Computed values

sodium zinc hafnium oxide (Na2ZnHfO4) (space group C2/m), (010) surface, film 4.7 angstroms in thickness / DFT-r2SCAN / IP 4.10 eV
WTaS3Se (space group P3m1), neutral Ta self-interstitial, 24-atom supercell, referenced to the pure elements / PET-MAD-S 1.6 (machine-learned potential) (remark: doubtful: it includes the strain energy of another functional's geometry) / defect formation enthalpy ΔHf -0.82 eV
molybdenum tungsten oxide (MoWO6) (space group P4mm) / PBEsol+U / mean atomic volume 13.9 Å3/atom
cesium mercury oxide (Cs2HgO2) (space group I4/mmm), (110) surface, film 6.4 angstroms in thickness / DFT-PBE / IP 3.47 eV
Ag3O4 (space group P21/c), Au substituting for Ag (site 2 of 2), 8.33% Au / RPBE (remark: doubtful) / DOS within ~0.4 eV of EF 0.415 states/eV per atom
VOCl (space group Pmmn), sheet, 2 layers / r²SCAN+D3(BJ) / largest on-site spin moment 1.876 μB
titanium tin selenide (TiSnSe4) (space group P2/m), free-standing 2D crystal, 1L / DFT (LDA) / computed band gap Eg 0.00 eV
β-RuP4(010) surface, film 13.2 angstroms in thickness / PBE0@PBE / electron affinity (EA) 4.55 eV
HfZrNiP (space group P21/m), (010) surface, 3.6 Å film / PET-OMat-S (machine-learned potential) / surface energy per unit area 2.03 J m⁻²
barium tin oxide (Ba2SnO4), (001)-oriented slab, roughly 13 Å in thickness, outermost Ba sites occupied by Pb / DFT-PBEsol / computed Eg (direct) 2.793 eV
GeSi2C2Sn (space group Cm), (010) surface, 6.9 Å film / DFT-PBEsol / electron affinity (EA) 4.58 eV
indium telluride (InTe) (space group P63/mmc), free-standing 2D crystal, N = 3 layers / PBE+D3(BJ) / ⟨dNN⟩ 2.824 Å / thickness d from the bottommost to the topmost atom 23.14 Å / average layer spacing d_avg 8.769 Å
CSi3 (space group R3m), B atom occupying a Si lattice site (next to 1 C), sublattice concentration 1/21 / SevenNet-l3i5 (machine-learned potential) / ΔE_sub -0.67 eV
Si3C2Ge (space group Imm2), (100) surface, 9.4 Å film / DFT-PBE / IP 5.27 eV
titanium niobium carbide (TiNbC2) (space group R-3m), B atom occupying a C lattice site, 25% B-doped / revTPSS / DOS within ~0.4 eV of EF 0.297 states/eV per atom
Sn2Si4C3Ge3 (space group P3m1), neutral Si vacancy (site 2 of 4), 36-atom cell, from the pure elements / DFT-PBEsol (remark: doubtful) / defect formation enthalpy ΔHf 1.58 eV
AlB2-type TaB2 (space group P6/mmm), neutral H at an interstitial site, +0.75% biaxial strain in the (0001) plane, 24-atom supercell / DFT (LDA) / DOS within ~0.4 eV of EF 0.316 states/eV per atom
indium gallium arsenide (In3Ga2As5) (space group Imm2), (100) surface, film 4.2 angstroms in thickness / DFT-r2SCAN / ⟨dNN⟩ 2.478 Å / film thickness t from the outermost nuclear positions 2.924 Å / shortest interatomic distance 2.394 Å
YTiZr2 intermetallic (space group P3m1) / DFT-r2SCAN / DOS within ~0.4 eV of EF 1.165 states/eV per atom
beta-InGaO3(001) surface, film 11.9 angstroms in thickness / MACE-MPA-0 (machine-learned potential) / surface energy per unit area 1.25 J m⁻²
alpha-Ga(010) surface, film 7.7 angstroms in thickness / r²SCAN+D3(BJ) / work function φ 4.44 eV [lab value: Ga (Cmce): work function = 4.19 eV]
NiTe (space group R-3m), sheet, 1 layer / PBE+D3(BJ) / DOS within ~0.2 eV of EF 0.817 states/eV per atom
PdAu3 intermetallic, (111)-oriented slab, roughly 9 Å in thickness, outermost Au sites occupied by Cd / DFT-PBEsol (remark: doubtful) / DOS within ~0.2 eV of EF 0.402 states/eV per atom
AlB2N2P(100) surface (space group Imm2), film 4.0 angstroms in thickness / DFT-PBEsol / work function φ 4.73 eV
W3ReO12 (space group P4/mmm), N substituting for O (site 2 of 5), 1 in 24 / DFT-r2SCAN / DOS within ~0.4 eV of EF 0.116 states/eV per atom
TiNbAl6 intermetallic (space group C2/m), (010) surface, film 5.8 angstroms in thickness / DFT-r2SCAN / work function φ 4.41 eV
GaAs, (10-10) film, about 10 Å thick, with Sb for the outermost As / DFT-PBEsol / ⟨dNN⟩ 2.467 Å / thickness d from the bottommost to the topmost atom 9.107 Å / nearest-neighbour distance from a substitution site to the rest of the slab 2.557 Å
strontium copper oxide (Sr2CuO4) (space group I4/mmm), (001) surface, film 18.3 angstroms in thickness / PBEsol+D3 / work function φ 3.78 eV
hafnium molybdenum nitride (HfMoN2) (space group P-6m2) / DFT-PBE / DOS within ~0.4 eV of EF 0.533 states/eV per atom
hafnium germanide (HfGe2) (space group Cmcm), (001) surface, film 5.6 angstroms in thickness / DFT-PBE (remark: doubtful: it includes the strain energy of another functional's geometry) / surface energy per unit area 1.22 J m⁻²
Ge3Si6C(010) surface (space group Cm), film 3.8 angstroms in thickness / DFT-PBEsol / electron affinity (EA) 4.42 eV
CaMgNi4 (space group F-43m), Au substituting for Ni, 1 in 16 / DFT-PBEsol / ΔE_sub -0.58 eV